First-principles data

We ran HSE06@PBE on orthorhombic ordered Ge0.5Si0.5O2 in C222_1, no. 20 (ε_[001] = +2%, uniaxial) and found that its calculated electronic band gap is 6.3 eV.

When trigonal Ge2BiAsTe5 in P3m1, no. 156 (P3m1 chemical order, 20% hetero-pairs) is calculated with HSEsol, the calculated electronic band gap is 0.6 eV.

We ran WC on tetragonal LuOCl (lutetium oxide chloride) in P4/nmm, no. 129 (using the LaOCl cell parameters) and found that its calculated electronic band gap is 4.1 eV.

When Pd5Cu2 in C2/m (+1.8% shear strain between [100] and [010]) is calculated with PBEsol, the calculated electronic band gap is 0.0 eV.